Simulation summary

At the PBE level, InGaNAs (space group Pmm2, No. 25) shows a cell parameter a of 3.616 Å, a unit-cell parameter b of 3.893 Å, a unit-cell edge length c of 5.527 Å, a mass per unit volume of 5.837 g/cm³, a ⟨d<sub>NN</sub>⟩ of 2.211 Å and an average distance from Ga to its 2 nearest neighbors of 2.076 Å.